At the r2SCAN+rVV10 level, bis(ethylbenzene)molybdenum adsorbed on a full inhibitor layer of trimethoxy(propyl)silane (bound by Si(nPr)(OMe)3 → SiC5H13O2* + CH2O* + ½ H2; 2.0 per nm²) on Mo(110) (clean surface) (in-plane cell area 1.54 nm²) shows a shortest H···H distance between the molecule and an inhibitor of 2.14 Å, a vertical distance of the precursor's Mo above the undisturbed layer's highest heavy atom of 1.7 Å and a Bader charge of the adsorbate of 0.04 e.